Task: estimate the r2SCAN+rVV10 result for Sr- and W-codoped o-Hf0.5Zr0.5O2 (Pca2₁), Sr at 3.12% and W at 3.12% of the cation sublattice (cell and ions relaxed to zero stress, single Hf15Zr15SrWO64 SQS cell) (remark: not checked against measurements).
Answer: lattice parameter a 5.264 Å, lattice constant b 5.054 Å and c lattice parameter 5.080 Å